Computed values

Compound	Space group	System	Theory	Surface energy [J/m2]
NbP (niobium phosphide)	I4₁md	(102)-oriented surface	r2SCAN	2.46
(0001) 3R-tantalum diselenide surface	-	-	r2SCAN+D4	0.14